Computed values

Zn7MgSe8 (F-43m), Pt dopant on a Mg site (PtMg), alloy with ordered site occupancies by HSE -> distance from the Pt atom to its nearest neighbour, Se (charge -2) 2.44 Å, displacement of the Pt atom from the lattice site (charge -2) 0.79 Å